Calculations on CaCu₂Cl₄ (P4̄2m, #111) with r²SCAN yield a static εr of 6.5.
Calculations on BaB2GeO6 (R-3) with r2SCAN+D3(BJ) yield a static εr of 9.6.
With PBEsol, we obtain for LiNCO (Cmcm, #63) (remark: doubtful: two programs disagree under PBEsol) a static εr of 12.9.
Calculations on AcNaSeTe (R3m, #160) with r²SCAN yield a static εr of 13.3.
With PBEsol, we obtain for TaNaCs₂Se₄ (I4̄2m, #121) a static εr of 8.2.
Calculations on NbInSr₂O₆ (Fm3̄m, #225) with r²SCAN yield a static εr of 120.6. Experiment gives NbInSr2O6 (phase not stated) a static permittivity of 26 (ceramic, microwave frequency).
Calculations on CdLi₂GeS₂Se₂ (C2, #5) with r²SCAN yield a static εr of 8.1.
With PBEsol, we obtain for Hg₂ZnMgO₄ (P1̄, #2) a static εr of 13.7.